Simulation summary

HfSnS4 [Imma], (110) facet, 5.1 Å thick layer by rev-vdW-DF2 (remark: doubtful: it includes the strain energy of another functional's geometry) => surface energy 0.54 J/m^2
LaNi2Ge2 [I4/mmm], (100) surface, 8.3 Å film by LDA => near-Fermi-level density of states (DOS, window half-width ≈ 0.2 eV) 0.642 states/eV per atom
Ti2Sn2MoSe10 [C2], nanosheet, 2L by rev-vdW-DF2 (remark: doubtful: the cells may differ in a second way, such as a distortion that only some of them made, so their differences needn't come from the stated change) => workfunction 5.61 eV
ordered In0.2Ga0.8Sb [R3m], (11-20) facet, 4.4 Å thick layer by PBE (remark: doubtful: it includes the strain energy of another functional's geometry) => surface energy 0.31 J/m^2
L12 PdAu3 by EAM (force field) => B0 174 GPa
CaBe2Ge2 [Cmme] by PBEsol => near-Fermi-level density of states (DOS, window half-width ≈ 0.4 eV) 0.148 states/eV per atom
CsKSiF6 [F-43m] by LAK => volume 17.1 A^3/atom
VO2, thin film exposing the (100) face, ~11 Å thick, outermost O replaced by Se by r2SCAN => workfunction 5.44 eV